Computed values

F_O in the Pt(111)/a-Al2O3/Pt(111) stack, 2.5 Å from the electrode's outer plane at interface 1, at a site bonded to 2 Al + 1 Pt, 9.9×10¹³ per cm² by DFT (PBEsol) (remark: one site in one model; only its sign was checked against measurements) => electron Schottky barrier shift (positive if the effective work function rises) -0.13 eV
low-density a-InGaZnO4 (ρ = 5.53 g/cm³), Zn atom (bonded to 5 O; to 4 O without the defect; 2.62 Å from the defect) at interstitial H (charge +1; as a hydroxyl; nearest metals Ga at 2.4 Å, Ga at 2.6 Å, Zn at 2.6 Å, Zn at 2.9 Å and Ga at 3.0 Å) by r2SCAN meta-GGA (remark: such values missed their lab check; a learned potential made the glass) => QCC C_Q for Zn-67 -27.5 MHz, EFG asymmetry parameter η 0.41
amorphous SiO2 with 4.1 OH per nm², reaction O-H* + Ti(NMe2)4 → O-Ti(NMe2)3* + HNMe2 (Ti(NMe2)4 = tetrakis(dimethylamido)titanium) at a full inhibitor layer of acetic acid (bound by AcOH + OH* → C2H3O2* + H2O; 3.4 per nm²), 1.45 nm² cell by HSE06-D3(BJ)//r2SCAN+rVV10 (remark: not checked against measurements; from a constrained structure, not a true saddle; one patch of a glass that a learned potential made; the slab has a lower form) => saddle-point energy relative to the isolated reactants 0.49 eV, ETS − EIS, with the adsorbed state as initial state (IS) 1.24 eV, ΔETS = ETS(with inhibitor) − ETS(without inhibitor), best site on each surface 1.82 eV
CoSi (space group P213), O migration by the interstitial mechanism, under 1 bar of O2, as if the solution stayed dilute and no compound formed by r2SCAN + harmonic transition-state theory (remark: not checked against measurements) => common logarithm of the permeability coefficient in atoms per metre per second at 100 °C -13.9, common logarithm of the permeability coefficient in atoms per metre per second at 400 °C 0.1, common logarithm of the permeability coefficient in atoms per metre per second at 800 °C 6.6
beta-gallium sesquioxide, Ga-site Ni (NiGa), octahedral Ga site, charge -1, 2 unpaired electrons, no free-carrier scattering, 1e20 defects/cm³, averaged over directions by r2SCAN + T-matrix and Boltzmann transport (remark: this method missed its lab check on dopants that give free carriers; the defect's scattering is probably a little low; leaves out scattering by the defect's spin or reorientation) => kL (T = 200 K) 30.4 W m-1 K-1, kL (T = 400 K) 13.1 W m-1 K-1, kL (T = 600 K) 8.46 W m-1 K-1
amorphous indium gallium zinc oxide with an atomic ratio of In:Ga:Zn = 1:3:6, O atom (bonded to 1 In, 1 Ga and 2 Zn at 1.87 to 2.36 Å), defect-free, quenched sample 3 by r2SCAN meta-GGA (remark: such values missed their lab check; a learned potential made the glass) => C_Q(¹⁷O) -3.20 MHz, EFG asymmetry parameter η 0.79
gaseous Rh(CH2CHCH2)3, 10 Pa in 100 Pa of N2 by unimolecular rate theory on ωB97M(2)//PBE0-D3(BJ) (remark: the same calculation in ωB97M-V missed its lab check on main-group rates; faster routes may be missing) => log10(total rate constant/s⁻¹) for single-step unimolecular thermal decomposition at 100 °C -14.7, log10(total rate constant/s⁻¹) for single-step unimolecular thermal decomposition at 200 °C -7.4, log10(total rate constant/s⁻¹) for single-step unimolecular thermal decomposition at 300 °C -2.7, log10(total rate constant/s⁻¹) for single-step unimolecular thermal decomposition at 400 °C 0.6, decomposition temperature at a total one-step unimolecular rate of 0.01 s⁻¹ 320 °C
amorphous indium gallium zinc oxide with an atomic ratio of In:Ga:Zn = 3:1:2, O atom (neighbours Ga at 1.88 Å (which has 4 O), Ga at 1.89 Å (4 O), Ga at 1.90 Å (3 O); 3.1 Å from the defect) at an O vacancy (charge +1; the missing O was bonded to 2 In, 1 Ga and 1 Zn; nearest metals Ga at 1.8 Å, In at 2.2 Å, In at 2.6 Å, Zn at 2.7 Å and Ga at 3.7 Å) by r2SCAN meta-GGA (remark: a learned potential made the glass; it may ionize in a larger cell; this form is never the stable one in HSE06) => integrated s spin density within the atom's PAW sphere 0.007 electrons, l = 1 projected spin population in the atom's PAW augmentation sphere 0.046 electrons
amorphous GaZnO_x (Ga/Zn = 1/5), metal atom (of those within 4 Å) whose 1s level changes most at interstitial H (charge +1) by HSE06 on r2SCAN geometries (remark: such values missed their lab check; a learned potential made the glass; some sites include a lasting rearrangement of the glass) => mean absolute ⁶⁷Zn quadrupolar coupling constant C_Q over 6 sites where that atom is Zn 22.3 MHz, minimum absolute nuclear quadrupole coupling constant C_Q of zinc-67 among 6 sites where that atom is zinc 14.5 MHz, largest absolute ⁶⁷Zn NQCC (C_Q) of 6 sites with Zn in that position 32.6 MHz, ⁶⁷Zn NQCC (C_Q) magnitude scatter (1σ, N = 6 Zn sites) 6.0 MHz
HfCl4 on an initially clean (111) surface of Cu2O, coverage 0.81 per nm², intact by r2SCAN+rVV10 (remark: partly dissociated, with a bond stretched by over 18%; the gap nearly closes, so it's sensitive to the cell and method; a bond of the surface opens) => shortest bond from adsorbate Cl to surface Cu 2.14 angstrom, shortest bond from adsorbate Hf to surface O 1.88 angstrom, largest change in Hf–Cl bond distance upon adsorption 0.575 angstrom
bare (100) face of TiN, reaction SiMe3(NMe2) → C5H14NSi* + H* (by C-H scission, on the surface's metal atoms; SiMe3(NMe2) = (dimethylamino)trimethylsilane), 1.16 nm² cell by r2SCAN+rVV10 => dTS(C–H) of the bond cleaved in the reaction 1.67 angstrom, lower bound on the magnitude of the imaginary vibrational frequency at the transition state 1008 cm-1, zero-point energy of the transition state less that of the separated reactants -0.11 eV
ligand redistribution TiF4(g) + Si2H6(g) → TiHF3(g) + SiH3SiH2F(g) by ωB97M-V//ωB97X-D3(BJ) => κ_Eck at 100 °C for the highest-lying TS 1, κ_Eck at 200 °C for the highest-lying TS 1, κ_Eck at 300 °C for the highest-lying TS 1, κ_Eck at 400 °C for the highest-lying TS 1